Calculated properties

Compound & Symmetry & Method & Remark & Result \\
\hline
MgFeGe & P4/nmm, tetragonal & r2SCAN meta-GGA & - & maximum magnetic moment on an individual atom 2.69 μ_B; magnetization 0.61 T; unsigned degree of spin polarisation at E$_{F}$ 9 %; lowest energy among non-FM spin configurations, referenced to FM 9 meV per magnetic atom \\
FePd$_{2}$Al$_{4}$ & R$\bar{3}$m, rhombohedral & r2SCAN meta-GGA & - & maximum magnetic moment on an individual atom 1.82 μ_B; magnetization 0.00 T; unsigned degree of spin polarisation at E$_{F}$ 0.00 %; lowest energy among non-FM spin configurations, referenced to FM -80.9 meV per magnetic atom \\
CaZrO & R3m, rhombohedral & r2SCAN meta-GGA & the magnetic order is undecided & maximum magnetic moment on an individual atom 0.28 μ_B; magnetization 0.02 T; unsigned degree of spin polarisation at E$_{F}$ 66 %; lowest energy among non-FM spin configurations, referenced to FM 0.0 meV per magnetic atom \\
HfV$_{2}$Co & P4/nmm, tetragonal & r2SCAN meta-GGA & - & maximum magnetic moment on an individual atom 1.62 μ_B; magnetization 0.06 T; unsigned degree of spin polarisation at E$_{F}$ 33 % \\
Bi2NiSiS6 & P21/c & r2SCAN+rVV10 & - & maximum magnetic moment on an individual atom 1.39 μ_B; magnetization 0.00 T \\
Fe$_{5}$O$_{7}$ & Cm, monoclinic & r2SCAN+U & - & maximum magnetic moment on an individual atom 3.92 μ_B; magnetization 0.40 T; lowest energy among non-FM spin configurations, referenced to FM -116 meV per magnetic atom \\
Ta$_{2}$Ni$_{3}$Si & P6$_{3}$/mmc, hexagonal & r2SCAN meta-GGA & - & maximum magnetic moment on an individual atom 0.57 μ_B; magnetization 0.44 T; unsigned degree of spin polarisation at E$_{F}$ 5 %; lowest energy among non-FM spin configurations, referenced to FM 17 meV per magnetic atom \\
CoPdZn$_{2}$ & I4/mmm, tetragonal & r2SCAN meta-GGA & - & maximum magnetic moment on an individual atom 1.85 μ_B; magnetization 0.00 T; unsigned degree of spin polarisation at E$_{F}$ 0.00 %; lowest energy among non-FM spin configurations, referenced to FM -68 meV per magnetic atom \\
Lu2MoFe3 & R-3m & DFT (PBEsol) & - & maximum magnetic moment on an individual atom 1.34 μ_B; magnetization 0.00 T; unsigned degree of spin polarisation at E$_{F}$ 0.00 %; lowest energy among non-FM spin configurations, referenced to FM -7 meV per magnetic atom \\
Cu$_{2}$FeAlO$_{5}$ & P2/c, monoclinic & r2SCAN+U & - & maximum magnetic moment on an individual atom 3.89 μ_B; magnetization 0.00 T; lowest energy among non-FM spin configurations, referenced to FM -87 meV per magnetic atom \\
Co$_{4}$Si$_{3}$ & P2$_{1}$, monoclinic & r2SCAN meta-GGA & the magnetic order is undecided & maximum magnetic moment on an individual atom 1.86 μ_B; magnetization 0.37 T; unsigned degree of spin polarisation at E$_{F}$ 32 %; lowest energy among non-FM spin configurations, referenced to FM 0.0 meV per magnetic atom \\
ScVAsSe$_{2}$ & R3m, rhombohedral & r2SCAN+rVV10 & the magnetic order is undecided & maximum magnetic moment on an individual atom 1.47 μ_B; magnetization 0.00 T; unsigned degree of spin polarisation at E$_{F}$ 0.00 % \\
TiSbTe$_{4}$ & C2/m, monoclinic & r2SCAN+rVV10 & the magnetic order is undecided & maximum magnetic moment on an individual atom 0.07 μ_B; magnetization 0.00 T; unsigned degree of spin polarisation at E$_{F}$ 41 %; lowest energy among non-FM spin configurations, referenced to FM 1 meV per magnetic atom \\
CaCu4O6 & P-1 & r2SCAN+U+rVV10 & - & maximum magnetic moment on an individual atom 0.59 μ_B; magnetization 0.00 T \\
Ba$_{9}$TiTa$_{8}$O$_{27}$ & P4/mmm, tetragonal & r2SCAN meta-GGA & - & maximum magnetic moment on an individual atom 0.48 μ_B; magnetization 0.01 T; unsigned degree of spin polarisation at E$_{F}$ 8 %; lowest energy among non-FM spin configurations, referenced to FM 21 meV per magnetic atom \\
Mn$_{2}$Ga$_{6}$P & Cmm2, orthorhombic & r2SCAN meta-GGA & - & maximum magnetic moment on an individual atom 3.70 μ_B; magnetization 0.00 T; unsigned degree of spin polarisation at E$_{F}$ 1 % \\